Simulation summary

Ir(111) (clean surface), Cl atom (bonded to 3 Ir of the surface) of reacted HCl (split into Cl (on Ir) and H (on Ir)), θ = 0.98 nm⁻² by r2SCAN+rVV10 (remark: other products may be lower) => Cl–Ir(surf) bond length 2.48 Å, height along the surface normal, measured from the adsorbate-free slab's topmost heavy atom 1.9 Å